When monoclinic RuHCl6 (space group C2/m, No. 12) is calculated with HSE06, the computed band-gap energy is 1.5 eV.